Simulation summary

Compound  Space group  Theory  Remark  ΔH$_{mix}$ relative to Sc$_2$Ni$_2$Se$_7$ (Fd-3m) and Sc$_2$Pt$_2$Se$_7$ (Fd-3m) [meV atom⁻¹]
Pt$_3$NiSc$_4$Se$_{14}$  R-3m  DFT (LDA)  doubtful: it includes the strain energy of another functional's geometry  4.636
Sc2NiPtSe7  Imma  DFT-r2SCAN  -  5.524